Computed values

Formula & System & Method & Work function [eV] \\
\hline
rhombohedral CaC6 & (10-10) facet, thickness t = 6.2 Å & r2SCAN+D3(BJ) & 3.18 \\